| Crystal | Symmetry | System | Theory | Result | expt. |
|---|---|---|---|---|---|
| tetragonal LaNbRu | P4/nmm, #129 | 99Ru Mössbauer spectrum | r2SCAN meta-GGA | chemical isomer shift of Ru relative to ruthenium metal 0.32 mm/s; Mössbauer quadrupole coupling of ruthenium 0.18 mm/s; EFG Vzz (Ru) 2.33 ×10²¹ V/m²; Ru quadrupolar asymmetry parameter ηQ 0.00 | - |
| Yb2Pd2In | P4/mbm | - | r2SCAN meta-GGA | imaginary part of the dielectric constant due to interband transitions at 0.5 eV 111; imaginary part of the dielectric constant due to interband transitions at 0.75 eV 79; imaginary part of the dielectric constant due to interband transitions at 1 eV 42; imaginary part of the dielectric constant due to interband transitions at 1.25 eV 31; imaginary part of the dielectric constant due to interband transitions at 1.5 eV 22; imaginary part of the dielectric constant due to interband transitions at 2 eV 15 | - |
| tetragonal BaCaLa₂Co | P4/mmm, #123 | - | r2SCAN meta-GGA | density of states at the Fermi level 0.88 per eV per atom | - |
| tetragonal La₂YInC | P4/mmm, #123 | - | r2SCAN meta-GGA | average partial charge on lanthanum by Bader partitioning 1.35 e; average partial charge on yttrium by Bader partitioning 1.54 e; average partial charge on indium by Bader partitioning -2.09 e; average partial charge on carbon by Bader partitioning -2.15 e | - |
| monoclinic SrAgGe₂ | P2₁/m, #11 | - | r2SCAN meta-GGA | density of states at the Fermi level 0.24 per eV per atom | - |
| trigonal Rb₆Sn₃Cl₁₄ | P3, #143 | - | r2SCAN+rVV10 | ΔHf -1.76 eV atom⁻¹ | - |
| orthorhombic antimony pentoxide | Pbam, #55 | - | r2SCAN meta-GGA | ΔHf -1.35 eV atom⁻¹ | Sb2O5 (C2/c): formation enthalpy = -1008.2 kJ/mol, or -1.4927 eV/atom (298 K) |
| Sc3CrO6 | R-3 | - | r2SCAN+U | VB effective density of states at 300 K 3.7e+20 per cm³; energy offset ΔE to the next same-spin valence band 0.04 eV; absolute energy difference between the majority- and minority-spin VBMs 1.34 eV | - |
| monoclinic La₂CuFeO₆ | P2₁/c, #14 | - | r2SCAN+U | size of the Cu NMR quadrupolar coupling CQ 2.20 MHz; highest pure quadrupole resonance frequency of copper 1.13 MHz; EFG Vzz (Fe) -0.37 ×10²¹ V/m²; Fe quadrupolar asymmetry parameter ηQ 0.44 | - |
| triclinic AmS₂O₉ | P1̄, #2 | - | r2SCAN shifted to the HSE06 gap | refractive index for 589 nm light polarised at an angle of 9° to the b-axis 1.74; principal refractive index at 589 nm (40° from a) 1.83; index of refraction at 589 nm for light polarized 49° from the c-axis 1.91 | - |
| Ca2Ni3Ge | P63/mmc | - | r2SCAN meta-GGA | EFG Vzz (Ca) 0.06 ×10²¹ V/m²; Ca quadrupolar asymmetry parameter ηQ 0.00; size of the Ca NMR quadrupolar coupling CQ 0.054 MHz; highest pure quadrupole resonance frequency of calcium 0.012 MHz; EFG Vzz (Ni) -2.52 ×10²¹ V/m²; Ni quadrupolar asymmetry parameter ηQ 0.12 | - |
| triclinic MgMnP₂O₇ | P1̄, #2 | - | r2SCAN+U shifted to the HSE06 gap | static refractive index n(0) 1.65; electronic dielectric constant 2.71; index of refraction at 589 nm 1.66; birefringence in the long-wavelength limit 0.026; refractive-index anisotropy at 589 nm 0.027; Abbe number Vd 72 | - |
| monoclinic CaWBO₅ | C2/c, #15 | - | r2SCAN+U shifted to the HSE06 gap | static refractive index n(0) 2.22; electronic dielectric constant 4.93; birefringence in the long-wavelength limit 0.241; refractive-index anisotropy at 589 nm 0.145; direct absorption onset at α = 1 μm⁻¹ 1.60 eV; calculated E_onset − Eg 0.35 eV | - |
| triclinic C₂H₄N₆O₄ | P1̄, #2 | - | r2SCAN+rVV10 | electron effective mass 9.90 mₑ | - |
| orthorhombic ScHfGa₂ | Amm2, #38 | - | r2SCAN meta-GGA | first-neighbor distance r(Ga–Ga) 2.53 Å; minimum Sc–Ga interatomic distance 2.78 Å; minimum Hf–Ga interatomic distance 2.81 Å | - |
| tetragonal Ti₂CuIn | P4/mmm, #123 | - | r2SCAN meta-GGA | net spin moment 0.00 Bohr magnetons per atom | - |
| Cs4PtP2 | R-3m | - | HSE06 hybrid DFT | calculated direct band gap 1.10 eV | - |
| Rh5Zn2Sn | I4/mmm | - | r2SCAN meta-GGA | ρλ figure of merit along the worst transport axis 16.1 ×10⁻¹⁶ Ω m² | - |
| monoclinic selenium dioxide | Cc, #9 | - | r2SCAN+rVV10 | hole effective mass at 8° from the normal to the ab plane 2.4 mₑ; m* of holes at 8° from the a-axis 4.4 mₑ; m*h,b 4.8 mₑ | - |
| orthorhombic Pt₁₃Zn₃ | Amm2, #38 | - | r2SCAN meta-GGA | density of states at the Fermi level 0.93 per eV per atom | - |
| orthorhombic Rb₂LiYSb₂ | Ibam, #72 | - | r2SCAN+rVV10 | EFG Vzz (Rb) -1.39 ×10²¹ V/m²; Rb quadrupolar asymmetry parameter ηQ 0.28; size of the Rb NMR quadrupolar coupling CQ 4.49 MHz; highest pure quadrupole resonance frequency of rubidium 2.28 MHz; EFG Vzz (Li) 0.064 ×10²¹ V/m²; Li quadrupolar asymmetry parameter ηQ 0.62 | - |
| tetragonal Nb₂Rh₉Zn | P4/mmm, #123 | - | r2SCAN meta-GGA | avg. Bader vol. (Nb) 11.7 Å³; avg. Bader vol. (Rh) 15.2 Å³; avg. Bader vol. (Zn) 10.7 Å³ | - |
| triclinic GaAl₂B₂₈ | P1, #1 | - | r2SCAN meta-GGA | C45 5.1 GPa; C46 -10.4 GPa; C56 -17.2 GPa | - |
| orthorhombic LaMgPdGa₂ | Imm2, #44 | - | r2SCAN meta-GGA | EFG Vzz (La) 10.1 ×10²¹ V/m²; La quadrupolar asymmetry parameter ηQ 0.39; size of the La NMR quadrupolar coupling CQ 50.5 MHz; highest pure quadrupole resonance frequency of lanthanum 10.6 MHz; EFG Vzz (Mg) 0.53 ×10²¹ V/m²; Mg quadrupolar asymmetry parameter ηQ 0.92 | - |
| Er3Cu4Sn4 | C2/m | - | r2SCAN meta-GGA | position of the reflectivity dip 600 nm; reflectivity at the bottom of the spectral dip 47 % | - |
| orthorhombic Y₇PdS₅ | Cmcm, #63 | - | r2SCAN meta-GGA | plasma frequency 2.64 eV; vF,rms 3.67 ×10⁵ m/s; ρ·λ 28.1 ×10⁻¹⁶ Ω m²; plasma frequency along the direction where it is lowest 1.76 eV; max. plasma freq. 3.39 eV; best-axis ρλ 17.7 ×10⁻¹⁶ Ω m² | - |
| scheelite-type europium orthovanadate | - | - | HSE06 hybrid DFT | calculated direct band gap 2.98 eV | - |
| Sc3Pt2 | R-3 | - | r2SCAN meta-GGA | spectral extent of optical hyperbolicity 0.00 eV; interband ε2 averaged over 800–2500 nm 44 | - |
| tetragonal La₂Au₄InAl₃ | P4̄m2, #115 | - | r2SCAN meta-GGA | modulus of rigidity (G) 35.5 GPa; Young's modulus E 95.2 GPa; Poisson's coefficient ν 0.34; calculated density 9.68 g/cm³; bulk modulus B 98.8 GPa; universal anisotropy index A^U 0.38 | - |
| C14H16 | P-1 | - | r2SCAN+rVV10 | calculated energy band gap 4.44 eV | - |
| ScZr2Ni9 | P4/mmm | - | r2SCAN meta-GGA | ρλ figure of merit along the worst transport axis 26.1 ×10⁻¹⁶ Ω m² | - |
| monoclinic Mg₄Pd₂Au₃ | C2/m, #12 | - | r2SCAN meta-GGA | electron occupation of the 4d subshell per palladium atom 9.6; palladium 4d band centre (filled states only, Fermi level at zero) -2.95 eV; electron occupation of the 5d subshell per gold atom 9.8; gold 5d band centre (filled states only, Fermi level at zero) -5.02 eV | - |